When Ir2Cu (I4/mmm) is calculated with GGA-PBEsol (remark: doubtful: it includes the strain energy of another functional's geometry), the formation enthalpy is 0.14 eV per atom.